r2SCAN with semicore states run on InGaZnO4 in the amorphous phase, O atom (bonded to 1 In, 1 Ga and 2 Zn at 1.84 to 2.29 Å), defect-free quenched configuration #7 (remark: such values missed their lab check; a learned potential made the glass) finished: ¹⁷O quadrupolar coupling constant C_Q = -2.62 MHz